DFT-HSE06 run on PdSe2 (C2/c), Se 3d5/2 core level finished: core-level binding energy referenced to the VBM = 53.21 eV
DFT-r2SCAN run on GaRuO4 (P21/c), Ga 2p core level, reference: gallium, in space group 64 finished: core-level binding energy referenced to the VBM = 1115.49 eV, core-level ΔE_b = -0.91 eV, initial-state contribution to the binding energy shift = -2.45 eV, screening contribution to the core-level shift = 1.54 eV
DFT-HSE06 run on BiScO3 (C2/c), Sc 2p3/2 core level finished: core-level binding energy referenced to the VBM = 398.11 eV
DFT-HSE06 run on Sr₂MgGe₂O₇ (P-42₁m), O 1s finished: core-level binding energy referenced to the VBM = 526.61 eV
DFT-HSE06 run on Al₂WO₆ (P4₂/mnm), O 1s finished: core-level binding energy referenced to the VBM = 527.45 eV
DFT-r2SCAN run on rock salt PbSe, Se 3d, reference: 2H-NbSe2, in space group 194 finished: core-level binding energy referenced to the VBM = 53.25 eV, core-level ΔE_b = 0.15 eV, initial-state contribution to the binding energy shift = 0.01 eV, screening contribution to the core-level shift = 0.15 eV
DFT-HSE06 run on Y₆MoO₁₂ (R-3), Y 3d5/2 finished: core-level binding energy referenced to the VBM = 152.90 eV
DFT-r2SCAN run on ordered AgInTe₀.₅S₁.₅ (C2), Ag 3d, reference: silver, in space group 225 finished: core-level binding energy referenced to the VBM = 367.43 eV, core-level ΔE_b = -0.87 eV, initial-state contribution to the binding energy shift = -1.73 eV, screening contribution to the core-level shift = 0.86 eV
DFT-r2SCAN run on ordered Hf₀.₅Zr₀.₅O₂ (P-4m2), Hf 4f, reference: hafnium, in space group 194 finished: core-level binding energy referenced to the VBM = 14.17 eV, core-level ΔE_b = -0.03 eV, initial-state contribution to the binding energy shift = -1.91 eV, screening contribution to the core-level shift = 1.88 eV
DFT-r2SCAN run on Ca₂PO₃N (Pnma), O 1s, reference: IrO2, in space group 136 finished: core-level binding energy referenced to the VBM = 530.04 eV, core-level ΔE_b = 0.04 eV, initial-state contribution to the binding energy shift = -2.37 eV, screening contribution to the core-level shift = 2.41 eV
DFT-r2SCAN run on Al4CO4 (Cmc21), C 1s core level, reference: graphite, in space group 194 finished: core-level binding energy referenced to the VBM = 279.76 eV, core-level ΔE_b = -4.64 eV, initial-state contribution to the binding energy shift = -4.98 eV, screening contribution to the core-level shift = 0.34 eV
DFT-r2SCAN run on ordered AlSb₀.₇₅As₀.₂₅ (P-43m), Sb 3d, reference: antimony, in space group 166 finished: core-level binding energy referenced to the VBM = 527.25 eV, core-level ΔE_b = -0.95 eV, initial-state contribution to the binding energy shift = -1.53 eV, screening contribution to the core-level shift = 0.58 eV
DFT-HSE06 run on ilmenite-type ZnTiO3 (R-3), Ti 2p3/2 core level finished: core-level binding energy referenced to the VBM = 454.92 eV
DFT-r2SCAN run on 3R-CuAlO₂, Cu 2p, reference: copper, in space group 225 finished: core-level binding energy referenced to the VBM = 932.39 eV, core-level ΔE_b = -0.31 eV, initial-state contribution to the binding energy shift = -1.27 eV, screening contribution to the core-level shift = 0.96 eV
DFT-r2SCAN run on gamma-SeO₂ (Pmc2₁), O 1s, reference: IrO2, in space group 136 finished: core-level binding energy referenced to the VBM = 528.91 eV, core-level ΔE_b = -1.09 eV, initial-state contribution to the binding energy shift = -2.58 eV, screening contribution to the core-level shift = 1.49 eV
DFT-HSE06 run on rhombohedral LaOF (R-3m), O 1s finished: core-level binding energy referenced to the VBM = 525.89 eV
DFT-HSE06 run on Sr2Nb2O7 (Cmc21), Sr 3d5/2 core level finished: core-level binding energy referenced to the VBM = 129.39 eV
DFT-r2SCAN run on CuV₃(PO₄)₆ (R3), P 2p, reference: CoP, in space group 62 finished: core-level binding energy referenced to the VBM = 130.51 eV, core-level ΔE_b = 1.01 eV, initial-state contribution to the binding energy shift = -0.91 eV, screening contribution to the core-level shift = 1.92 eV
DFT-HSE06 run on chalcopyrite CuGaSe2 (I-42d), Se 3d5/2 core level finished: core-level binding energy referenced to the VBM = 53.45 eV
DFT-r2SCAN run on InSbSe3 (Pnma), In 3d core level, reference: indium, in space group 139 finished: core-level binding energy referenced to the VBM = 443.67 eV, core-level ΔE_b = -0.23 eV, initial-state contribution to the binding energy shift = -0.89 eV, screening contribution to the core-level shift = 0.66 eV
DFT-r2SCAN run on ordered Sr₀.₇₅Ca₀.₂₅O (Cmmm), Sr 3d, reference: strontium, in space group 225 finished: core-level binding energy referenced to the VBM = 130.80 eV, core-level ΔE_b = -3.40 eV, initial-state contribution to the binding energy shift = -5.04 eV, screening contribution to the core-level shift = 1.64 eV
DFT-HSE06 run on ordered In₀.₁₂₅Al₀.₈₇₅N (Cm), Al 2p3/2 finished: core-level binding energy referenced to the VBM = 71.01 eV
DFT-HSE06 run on MgScGaS₄ (Pnma), Mg 2p3/2 finished: core-level binding energy referenced to the VBM = 49.10 eV
DFT-r2SCAN run on In₂Si₂O₇ (C2/m), In 3d, reference: indium, in space group 139 finished: core-level binding energy referenced to the VBM = 442.78 eV, core-level ΔE_b = -1.12 eV, initial-state contribution to the binding energy shift = -3.20 eV, screening contribution to the core-level shift = 2.08 eV
DFT-HSE06 run on ordered Cd₀.₅Zn₀.₅Te (P-4m2), Zn 2p3/2 finished: core-level binding energy referenced to the VBM = 1018.71 eV
DFT-r2SCAN run on TiSn₃O₈ (Immm), Sn 3d, reference: white tin, in space group 141 finished: core-level binding energy referenced to the VBM = 484.61 eV, core-level ΔE_b = -0.29 eV, initial-state contribution to the binding energy shift = -2.02 eV, screening contribution to the core-level shift = 1.73 eV
DFT-HSE06 run on Cu₄FeGe₂S₇ (C2), Ge 3d5/2 finished: core-level binding energy referenced to the VBM = 30.02 eV
DFT-r2SCAN run on cubic BaSnO₃ (Pm-3m), O 1s, reference: IrO2, in space group 136 finished: core-level binding energy referenced to the VBM = 527.91 eV, core-level ΔE_b = -2.09 eV, initial-state contribution to the binding energy shift = -3.63 eV, screening contribution to the core-level shift = 1.54 eV
r2SCAN+U run on CoTiF₆ (R-3), F 1s finished: core-level binding energy referenced to the VBM = 683.13 eV
DFT-HSE06 run on rhombohedral In₂O₃, O 1s finished: core-level binding energy referenced to the VBM = 526.27 eV
DFT-r2SCAN run on ordered Mg₀.₂₅Zn₀.₇₅O (Pmn2₁), O 1s, reference: IrO2, in space group 136 finished: core-level binding energy referenced to the VBM = 528.70 eV, core-level ΔE_b = -1.30 eV, initial-state contribution to the binding energy shift = -2.99 eV, screening contribution to the core-level shift = 1.70 eV
DFT-r2SCAN run on ZrSn(PO₄)₂ (C2/m), Sn 3d, reference: white tin, in space group 141 finished: core-level binding energy referenced to the VBM = 485.81 eV, core-level ΔE_b = 0.91 eV, initial-state contribution to the binding energy shift = -1.38 eV, screening contribution to the core-level shift = 2.29 eV